With MACE-MPA-0 (machine-learned potential), we obtain for Sc6RuS2 [P-62m] an atomic volume of 19 A^3/atom.

Calculations on Hg₂Zn₄S₃Se₃ [P3m1] with r²SCAN yield an atomic volume of 23 A^3/atom.

With r²SCAN, we obtain for Hf₂V₂C₃N [R3̄m] an atomic volume of 11 A^3/atom.

With SevenNet-0 (machine-learned potential), we obtain for La₂AlGaO₆ [R3̄] an atomic volume of 12 A^3/atom.